{"formula": "Mn₃Si₄", "sg": "I4/mmm", "xc": "hybrid DFT (HSE06)", "calculated band gap [eV]": 0.00}